formula  case  functional  result  observed
Ti3V  (110) film, about 11 Å thick  DFT (PBEsol)  lattice parameter a 4.246 Å; cell parameter along the b axis 5.486 Å; average nearest-neighbor distance ⟨d<sub>NN</sub>⟩ 2.632 Å; geometric thickness (center to center of the outermost atoms) 9.344 Å  -
rhombohedral perovskite AlBiO<sub>3</sub>  -  r2SCAN meta-GGA  lattice parameter a 5.373 Å; c lattice constant 13.36 Å  a = 5.375, c = 13.393 Å (trigonal)